Formula	Space group	Theory	Average Bader volume of Ta [Å^3]	Average Bader volume of Cu [Å^3]	Average Bader volume of Au [Å^3]
TaCuAu2	P4mm	r²SCAN	14.9	12.6	18.4